{"compound": "an extra Cs atom in fluorosilicate glass (SiOF) with 7% F", "system": "charge +1, Fermi level at mid-gap, mean over cells' lowest sites", "method": "DD-PBE0 on r2SCAN geometries", "remark": "not checked against measurements; the glass is a bond-switching model", "E_sol (ref. free Cs atom) [eV]": -4.02}
{"compound": "adsorbate-free W(110)", "system": "surface W atom (bonded to H and 10 W; level with the adsorbate-free surface's top heavy atom; one of 4 alike) beside reacted H2S (split into S (on W) and 2 × H (on W)), adsorbed at a surface density of 0.88 × 10¹⁴ per cm²", "method": "PBEsol ΔSCF on r2SCAN+rVV10 geometries", "remark": "its lab check passed, but had no case like this; other products may be lower", "binding energy Eb of the tungsten 4f7/2 level with respect to the Fermi energy after calibration to one experimental line [eV]": 31.20, "W 4f7/2 core-level shift with respect to the substrate line [eV]": -0.19}
{"compound": "N dangling bond bonded to three Ga, close to the interface of SiO2 on polar GaN faces", "system": "1.0 Å into the GaN from interface 2, the N face, (000-1), of GaN against SiO2, total charge 0, reaction: among the atoms of N-H + H′2, a step that breaks H-H and forms N-H and Si-H", "method": "r2SCAN+rVV10", "remark": "one path at one site in one model; a more direct path may be much lower; not checked against measurements", "TS energy vs. isolated neutral passivated site + H2(g) [eV]": 2.17}
{"compound": "clean, fully strained Si0.75Ge0.25(001)-2×1, lattice-matched in plane to Si (strain −1.0%)", "system": "reaction AsH3(g) → AsH2* + H* (dissociative adsorption) at the two atoms of one dimer (bare Ge and bare Ge), slab model with a 2.36 nm² lateral cell", "method": "RPBE//r2SCAN+rVV10", "remark": "r2SCAN+rVV10 missed its lab check on barriers; one random arrangement of the alloy", "apparent activation energy (TS relative to the separated reactants) [eV]": 0.50, "reverse barrier height Eb,rev [eV]": 1.55}
{"compound": "amorphous HfO2 with 6.7 OH/nm²", "system": "FC6H4NH2 adsorbed, 1.19 nm² of surface per supercell", "method": "rev-vdW-DF2//r2SCAN+rVV10", "remark": "not checked against measurements; one patch of a glass that a learned potential made", "ΔE_ads for the molecularly adsorbed state (negative = stable) [eV]": -1.19}
{"compound": "Al substituting for one Ru atom 2.3 Å beneath the stepped Ru(10-15) surface", "method": "BEEF-vdW on rescaled rev-vdW-DF2 geometries", "remark": "the same calculation in rev-vdW-DF2 missed its lab check on pure metals", "reaction energy ΔE for host + Al(s) → Al-substituted host + Ru(s) [eV]": -1.11, "E_seg (vs. equivalent site 3.9 Å deep, negative when this site is preferred) [eV]": -0.31}
{"compound": "N in place of one Ti atom 2.2 Å below the Ti(0001) surface", "system": "N relaxes off the site", "method": "rev-vdW-DF2", "remark": "this method missed its lab check on pure metals; magnetic, but relaxed without spin; metastable, as a structure with a displaced host atom lies over 1 eV lower", "substitution energy of N for Ti (N referenced to gas-phase NH3 minus 3/2 H2, Ti to solid Ti) [eV]": -0.68, "E_seg (vs. equivalent site 4.5 Å deep, negative when this site is preferred) [eV]": -0.06}
{"compound": "amorphous In-Zn-O with In:Zn = 1:2", "system": "O atom (bonded to 1 In and 3 Zn at 1.94 to 2.14 Å) (the lower in coupling of 2 such), defect-free, melt-quenched sample 2", "method": "r²SCAN", "remark": "such values missed their lab check; a learned potential made the glass", "C_Q(¹⁷O) [MHz]": 2.89, "asymmetry parameter η of the electric field gradient tensor": 0.17}
{"compound": "amorphous TiO2 with 4.1 OH/nm²", "system": "reaction Ru(chd)(CO)3 → Ru(chd)(CO)2* + CO (Ru(chd)(CO)3 = tricarbonyl(1,3-cyclohexadiene)ruthenium), lateral cell area 1.46 nm², under 10 Pa of gas", "method": "transition-state theory on HSE06-D3(BJ)//r2SCAN+rVV10", "remark": "r2SCAN+rVV10 missed its lab check on sticking probabilities; a lower path may exist; one patch of a glass that a learned potential made", "activation energy of the reaction from the adsorbed state, from the local Arrhenius slope at 250 °C [eV]": 1.84, "log10 of the forward rate constant from the adsorbed state (s⁻¹) at 250 °C": -4.5, "base-10 logarithm of the reverse rate coefficient in s⁻¹ at 250 °C": 8.0, "decadic logarithm of the reaction probability per incident molecule at 250 °C": -12.8}
{"compound": "the gas-phase ion-pair formation e⁻ + SiMe(NH2) → Si(NH2)⁺ + CH3⁻ + e⁻", "method": "B2GP-PLYP-D3(BJ)//ωB97X-D3(BJ)", "remark": "not checked against measurements", "thermochemical threshold Eth(0 K) [eV]": 9.86}
{"compound": "gas-phase dissociative electron attachment e⁻ + SeMe(vinyl) → Se(vinyl)⁻ + CH3", "method": "CCSD(T)//ωB97X-D3(BJ)", "remark": "not checked against measurements", "thermochemical threshold Eth(0 K) [eV]": 0.52}
{"compound": "dissociation of adsorbed cyclo[CH2CH2CH2CH2CH2CH2CH2CH] into cyclo[CH2CH2CH2CH2CH2CH2CHCH]* and H* on Rh(211)", "method": "RPBE//rev-vdW-DF2", "remark": "not checked against measurements", "reaction energy with each species adsorbed separately [eV]": -0.83}
{"compound": "bare Ir(111)", "system": "Sn atom (in C6H18N3Sn; bonded to 3 N, and to Ir of the surface) of reacted Sn(NMe2)4 (split into C6H18N3Sn (on Ir) and C2H6N (on Ir)), coverage 0.98 per nm²", "method": "PBEsol ΔSCF on r2SCAN+rVV10 geometries", "remark": "not checked against measurements; other products may be lower", "core-level Sn 3d5/2 binding-energy shift (relative to Sn bonded to 4 N in gaseous Sn(NMe2)4, after adding the adsorbate-free surface's work function) [eV]": -0.05}
{"compound": "amorphous InGaZnO4 with 6.9 OH groups/nm²", "system": "surface O atom (bonded to Ga and In, and to In of the adsorbate; 0.5 Å below the adsorbate-free surface's top heavy atom) beside the adsorbed product of the step O-H* + In(acac)3 → O-In(acac)2* + Hacac, adsorbed at a surface density of 0.86 × 10¹⁴ per cm²", "method": "PBEsol ΔSCF on r2SCAN+rVV10 geometries", "remark": "its lab check passed, but had no case like this; one small patch, and a learned potential made the glass; the surface is metastable, as it has a lower form; the product may have lower forms", "O 1s core-level binding energy (CLBE, from the surface's pre-adsorption vacuum level, aligned to one measured peak) [eV]": 534.84, "O 1s core-level shift with respect to the substrate line [eV]": 0.19}
{"compound": "isolated neutral Ar–Sn diatomic system", "system": "for the lowest-energy unrestricted determinant found", "method": "scalar-relativistic r2SCAN", "net number of unpaired spins at a separation of 0.25 Å": 0.00, "net number of unpaired spins at a separation of 0.3 Å": 0.00, "net number of unpaired spins at a separation of 0.35 Å": 0.00, "net number of unpaired spins at a separation of 0.4 Å": 0.00, "net number of unpaired spins at a separation of 0.45 Å": 2, "net number of unpaired spins at a separation of 0.5 Å": 4}
{"compound": "hydroxylated α-Al2O3(0001) slab bearing 15.3 bridging OH per square nanometer of surface", "system": "band of the C-H stretch of CH3 bonded to O (one mode per cell) at the reacting site after the step O-H* + Hf(OMe)4 → O-Hf(OMe)3* + MeOH, computational cell 1.4 nm² in area", "method": "GGA-PBEsol", "remark": "not checked against measurements; the product may have lower forms; rough, from few k-points", "IIR per cell (in-plane, x + y) [km/mol]": 38}